Calculated properties

amorphous InGaZnO4, O atom (bonded to 3 Ga; 2.78 Å from the defect) at interstitial H (charge -1; as a hydroxyl; nearest metals Ga at 2.4 Å, Ga at 2.4 Å, Zn at 2.6 Å, Zn at 3.1 Å and Zn at 3.1 Å) by LAK on r2SCAN geometries (remark: such values missed their lab check; a learned potential made the glass; metals trap two of the electrons, and in HSE06 such forms are almost never as stable as charge +1; includes a lasting rearrangement of the glass) -> quadrupole coupling C_Q of ¹⁷O 5.92 MHz